First-principles data

Tl2O (space group R-3m), sheet, 2 layers by r2SCAN+rVV10 → ionisation energy 4.97 eV
sinoite (Si2N2O), (010) face, 11.1 Å film by GGA-PBEsol → ionisation energy 6.61 eV